{"formula": "Ta2PdSb3", "sg": "P-4m2", "case": "on the lattice of Hf2PdSb3", "xc": "r²SCAN", "compression modulus [GPa]": 94}
{"formula": "SrHg2Sn2", "sg": "P21/m", "xc": "r2SCAN+SOC", "electronic DOS in a window of about ±0.2 eV centered on the Fermi energy [states/eV per atom]": 0.189}